Q: What does r2SCAN on r2SCAN+rVV10 geometries give for an F atom (bonded to Si; F-Si 1.59 Å; one of 2 alike) of intact adsorbed SiF4 on hydroxylated monoclinic HfO2 (001) facet with 7.6 μ-OH groups per nm² (0.95 nm⁻² coverage)?
A: The Bader atomic charge q(F) in the electronic ground state is -0.83 e, the final-state Bader charge of F, including the core-hole charge is 0.00 e, the increase in the adsorbate's Bader electron population with the core hole (an overestimate of the charge transfer) is 0.13 and the difference between the highest and lowest initial-state F 1s shifts of like atoms is 0.31 eV.